formula, space group, case, method, remark, result
gaseous AsH2(hmds), -, name: (bis(trimethylsilyl)amino)arsine, PBE0-D3(BJ)//ωB97X-D3(BJ), not checked against measurements, vertical IE 8.31 eV; ionization energy (adiabatic) 7.58 eV; adiabatic electron affinity (anion is a weakly bound complex of fragments) 0.13 eV; anion vertical detachment energy (anion consists of loosely bound fragments) 2.11 eV
the gas-phase dissociation Si(OMe)3(Me-amd)⁻ → Si(OMe)2(Me-amd)⁻ (rearranged) + OCH3, -, "Me-amd: N,N'-dimethylacetamidinato", ωB97M-V//ωB97X-D3(BJ), not checked against measurements; the ion is at best metastable; a dipole-bound anion wouldn't show in this basis, dissociation energy (T = 0 K) 3.23 eV
fully OH-capped Si(111) (1:1 ratio of OH to top-layer Si), -, "etch step (*Si)3Si(OH) + H2O(g) → (*Si)2Si(OH)2 + *SiH (H2O breaking the Si-Si back bond), 1.15 nm² supercell", transition-state theory on HSE06-D3(BJ)//r²SCAN+rVV10, r2SCAN+rVV10 missed its lab check on barriers, "log10(r/s⁻¹) for barrier crossing per vacant site from the gas at 1 Torr and 250 °C -10.1; log10(r/s⁻¹) for barrier crossing per vacant site from the gas at 1 Torr and 600 °C -5.5; log10 of the forward rate constant (s⁻¹) at 25 °C, starting from the adsorbed reactant -19.3; log10 of the forward rate constant (s⁻¹) at 250 °C, starting from the adsorbed reactant -5.6; log10 of the forward rate constant (s⁻¹) at 600 °C, starting from the adsorbed reactant 1.7"
monoclinic HfO2, -, "palladium substitutional on hafnium (Pd_Hf), charge +2, spin 1, about C1 symmetry, nucleus: O with 3 Hf at 2.03 to 2.19 Å, 2.7 Å from the atom with the most spin", DFT-HSE06, -, oxygen-17 hyperfine interaction tensor eigenvalue closest to zero -0.31 MHz; ¹⁷O principal hyperfine coupling constant (middle by magnitude) -1.02 MHz; ¹⁷O principal hyperfine coupling constant (largest in magnitude) -17.3 MHz; core correction A1c to the ¹⁷O Fermi-contact hyperfine coupling 4.92 MHz
"aqueous HfF3-OHf(OH)3 + H2O2 reaction (Hf–O cleaved, etchant O–O bond preserved, HfO2 cluster model)", -, "extra explicit waters: 3, etchant: 1 M, path: new group binds to the metal first", PBE0-D3(BJ)/SMD//B3LYP-D4, "this method missed its lab check; includes the metal's uptake of water; the metal may hold too few waters; forms with a further bridge, which can be much lower, were left out", "G_rel of the reactant complex (RC) at 25 °C, with the infinitely separated reactants set to zero -84.3 kJ/mol; first transition-state free energy referenced to the reactants at infinite separation (hafnium–oxygen bond formation, 25 °C) -59.9 kJ/mol; ΔG for forming the first intermediate, with the bond unbroken and a new non-water ligand on the metal, from the separate reactants at 25 °C -94.9 kJ/mol; relative Gibbs energy of TS2 (hydrogen transfer, 25 °C, separated reactants as zero) -95.1 kJ/mol; free energy of intermediate 2, with the bond unbroken and a new non-aqua ligand on the metal centre, relative to the isolated reactants at 25 °C -111.7 kJ/mol; G(INT3) − G(separated reactants) at 25 °C with the bond intact and a new non-water group bound to the metal -105.1 kJ/mol"
ordered Sc0.125Al0.875N, "Cm, #8", "tantalum at an interstitial site (Ta_i), chemically ordered alloy", DFT-HSE06, "a lower state may be missing; spin-orbit coupling matters here, and is left out; less sure for a partly filled d or f shell; a charge may not be stable; the host's gap may be too narrow; this method missed its lab check", (2-/-) charge transition level above the VBM 5.15 eV; (2-/-) charge transition level below the CBM 0.19 eV; (3-/2-) charge transition level above the VBM 5.31 eV; (3-/2-) charge transition level below the CBM 0.03 eV
wurtzite ZnO, P63mc, "Ag on Zn's site next to F on O's site, charge +1, spin 1/2, about Cs symmetry, nucleus: O with 4 Zn at 1.94 to 2.04 Å, 3.04 Å from the atom with the most spin", DD-PBE0 on HSE06 geometries, -, isotropic ¹⁷O HFCC -9.56 MHz; ¹⁷O dipolar hyperfine coupling T (A∥ = a_iso + 2T) -2.30 MHz; ¹⁷O quadrupolar coupling constant CQ -0.38 MHz; N↑ − N↓ in the atom's Voronoi cell 0.015 electrons
SiO2 on the polar faces of GaN, -, N atom (bonded to 4 Ga at 1.96 to 2.00 Å; 2.9 Å from the defect's centre; 1.6 Å into the GaN from the interface at the Ga face (0001) of GaN) at an N vacancy (charge -1; 3.9 Å into the GaN from the interface at the Ga face (0001) of GaN) in a stack, PBEsol ΔSCF on HSE06 geometries, atoms' shifts narrowly missed their lab check; one small model of the interface, N 1s binding energy shift with respect to the same atom without the defect -0.46 eV; contribution of initial-state effects to the nitrogen 1s XPS shift compared with the same atom without the defect -0.28 eV; final-state (screening) contribution to the N 1s binding energy shift relative to the same atom in the defect-free structure -0.18 eV
"thermal ALD of Ni on Ni(111) from Ni(tmeda)Cl2, then O3, then H2", -, "doses: 10 Pa for 2 s then 100 Pa for 10 s then 100 Pa for 10 s, with 5 s purges, tmeda: tetramethylethylenediamine", a mean-field microkinetic model on r²SCAN+rVV10//rev-vdW-DF2 (worse than guessing on published processes), "this model missed its lab check; the model has no sink for the precursor's carbon, so any that stays limits growth; the precursor may be bound too weakly, as this method favours another spin", "ALD window lower temperature limit, 50–400 °C scan 200 °C"
"MFM capacitor at 0 V (ferroelectric: tetragonal P4mm PbZr0.5Ti0.5O3 (001), both electrodes: Pd (001))", -, "16 cation planes thick, ending in (Zr,Ti)O2 below and PbO above, ordered alloy, fcc Pd strained to fit the film, single domain, at the top electrode", PBEsol on r²SCAN+rVV10 geometries, the same calculation in r2SCAN+rVV10 missed its lab check; sensitive to the k-mesh; sensitive to spin; an interface reacted; includes any change in the interface's bonding, Φn(P away from electrode) − Φn(P toward electrode) -0.25 eV
a single Mn adatom at an A step (with a square microfacet) of Pt(111), -, -, DFT-PBEsol, -, E_step − E_terrace (adatom at the lower step edge) -1.020 eV
amorphous In-Zn oxide (In:Zn = 1:3), -, "In atom (bonded to 6 O and 1 H; to 6 O without the defect; 2.09 Å from the defect) at an O vacancy with one H 4.1 Å away (charge -1; as H on metal; the missing O was bonded to 1 In and 3 Zn; the metals nearest to the vacant site are In at 1.4 Å, Zn at 1.8 Å, Zn at 2.1 Å, Zn at 2.7 Å and Zn at 3.3 Å)", DFT-r2SCAN, "such values missed their lab check, which had only other elements; a learned potential made the glass; it may ionize in a larger cell; metals trap two of the electrons, and in HSE06 such forms are almost never as stable as charge +1", C_Q(¹¹⁵In) 112 MHz; asymmetry parameter η of the electric field gradient tensor 0.85
Ti adatom on Si/Ti-terminated C54 TiSi2(100), -, "ideal bulk-terminated cut, axes labelled a < b < c", DFT-PBEsol, the same calculation in r2SCAN missed its lab check on pure metals' adatoms; a lower path may exist; may depend on the cell's size; may not be converged with the cell's size; uses lower magnetic states in which it wasn't relaxed; this ideal face wouldn't be stable in equilibrium; the path runs obliquely to this direction, "diffusion barrier Em along [0-11] 2.03 eV; sum of formation and migration energies for diffusion along [0-11], stoichiometric composition at 300 °C 2.19 eV; diffusion barrier along [0-11] measured from the lowest-energy metastable state on the pathway 1.00 eV"
"H_O (one H in an O vacancy) in amorphous In2O3, modelled in 150-atom cells", -, averaged over sites, DD-PBE0 + transition-state theory with r²SCAN prefactors, a learned potential made the glass; not checked against measurements; only 5 of 12 sites gave a value; in r2SCAN it would probably ionise first at some sites, "log10 of the hop rate (s⁻¹) for the lowest-barrier jump of metal-bound H to form a hydroxyl, charge state +1, 100 °C 0.1; log10 of the hop rate (s⁻¹) for the lowest-barrier jump of metal-bound H to form a hydroxyl, charge state +1, 250 °C 3.9; log10 of the hop rate (s⁻¹) for the lowest-barrier jump of metal-bound H to form a hydroxyl, charge state +1, 400 °C 6.0"
the reaction CHOH* → CH* + OH* on Al-terminated Ni2Al3(10-11), -, -, optB88-vdW//rev-vdW-DF2, not checked against measurements, energy of reaction with all species adsorbed separately -2.81 eV
substitutional C on an O site with added H near the amorphous HfO2/amorphous InGaZnO4 interface, -, 1.0 angstroms inside the InGaZnO4 (amorphous) from interface 2, HISS, one site in one model; includes a wider rearrangement of the stack; the passivant doesn't stay bonded at the defect; an unsure charge correction; not checked against measurements, "ΔE_pass relative to H2 molecules, EF at mid-gap of a-InGaZnO4 (negative = exothermic) -1.30 eV"